First-principles data

LaMn<sub>2</sub>AmO<sub>6</sub> (space group Pmc2<sub>1</sub>) by r2SCAN+U → magnetic moment per atom 0.20 μB per atom
BaSr2IrO5 (space group Immm) by r²SCAN → magnetic moment per atom 0.00 μB per atom
CeMoO<sub>4</sub>Cl (space group P2<sub>1</sub>/c) by r2SCAN+U → magnetic moment per atom 0.14 μB per atom
LaFeF6 (space group Fm-3m) by r2SCAN+U → magnetic moment per atom 0.00 μB per atom
La<sub>2</sub>MnNbN<sub>5</sub> (space group Cmc2<sub>1</sub>) by r²SCAN → magnetic moment per atom 0.00 μB per atom
Na<sub>2</sub>Ru(OH)<sub>6</sub> (space group P-3) by r2SCAN+rVV10 → magnetic moment per atom 0.00 μB per atom
YScSbSe (space group R3m) by r2SCAN+rVV10 → magnetic moment per atom 0.16 μB per atom
Rb<sub>2</sub>AgCrSe<sub>4</sub> (space group Fddd) by r2SCAN+rVV10 → magnetic moment per atom 0.12 μB per atom